Simulation summary

| Formula | Space group | System | Theory | Remark | Result | measured |
|---|---|---|---|---|---|---|
| CsCl-type AlRu | - | - | MACE-MPA-0 (machine-learned potential) | without LO-TO splitting | highest-frequency Γ mode without LO–TO splitting 287 cm⁻¹ | - |
| Ti4Si3Ge | Cmmm | +1.2% shear strain between [010] and [001] | r²SCAN | - | computed E_g 0.00 eV | - |
| HgMg3S3Se | P3m1 | - | GW (G0W0@PBE) | - | computed E_g (direct) 2.152 eV | - |
| ordered Sn0.5Ge0.5 | No. 44 | - | r²SCAN | - | a-axis length 4.324 angstrom; unit cell dimension b 4.334 angstrom; lattice parameter c 18.46 angstrom; density 5.509 g/cc; average nearest-neighbor distance 2.616 angstrom | - |
| cubic O3SrTi | No. 221 | (001) biaxial strain, ε = +1.5% | r2SCAN+D3(BJ) | - | strain energy 6.441 meV/atom; mean in-plane normal stress in the tension-positive convention 5.647 GPa | - |
| Pt2Si | No. 62 | - | PBE | - | computed E_g 0.00 eV | - |
| Pt4GeSi3 | Pm | -0.5% uniaxial strain along [010] | PBE | - | volume per atom 15.7 Å^3/atom | - |
| ordered Sn0.25Ge0.125Si0.625 | No. 8 | - | PBEsol | doubtful: it includes the strain energy of another functional's geometry | E_f 0.12 eV/atom | - |
| willemite-II Si3N4 | I-43d | - | PBE | - | a-axis length 6.488 angstrom; density 3.412 g/cc; average nearest-neighbor distance 1.756 angstrom | Si3N4 (phase not stated): density = 3.2 g/cm³ |
| La2N2S2Sn | No. 187 | P = 2 GPa | HSE06 | doubtful: the step to a band edge, which was taken from another method's bands, may not hold here | computed E_g 0.00 eV | - |
| HfNi2Si2 | No. 139 | - | SevenNet-0 (machine-learned potential) | - | volume per atom 13.6 Å^3/atom | - |
| SSeZr | No. 156 | - | r²SCAN | - | CBM effective mass 0.66 m0 | - |